RPBE//r2SCAN+rVV10 predicts that a neutral C atom on N's site in clean GaN(0001)-(2×2) with Ga adatoms (surface cell area 1.05 nm²) (remark: r2SCAN+rVV10 missed its lab check; the polar slab has an unscreened field) has a segregation energy from the sixth atomic layer to the second atomic layer (negative if favourable) of -0.64 eV and a segregation energy from the sixth atomic layer to the fourth atomic layer (negative if favourable) of -0.29 eV. HSE06-D3(BJ)//r2SCAN+rVV10 predicts that a neutral P atom on N's site in clean GaN(0001)-(2×2) with Ga adatoms (surface cell area 1.05 nm²) (remark: r2SCAN+rVV10 missed its lab check) has a segregation energy from the sixth atomic layer to the second atomic layer (negative if favourable) of -1.27 eV. HSE06-D3(BJ)//r2SCAN+rVV10 gives a neutral O atom on N's site in clean GaN(0001)-(2×2) with Ga adatoms (surface cell area 1.05 nm²) (remark: r2SCAN+rVV10 missed its lab check; may include the trapping of the dopant's carrier; the polar slab has an unscreened field) a segregation energy from the sixth atomic layer to the second atomic layer (negative if favourable) of -1.75 eV and a segregation energy from the sixth atomic layer to the fourth atomic layer (negative if favourable) of -0.31 eV.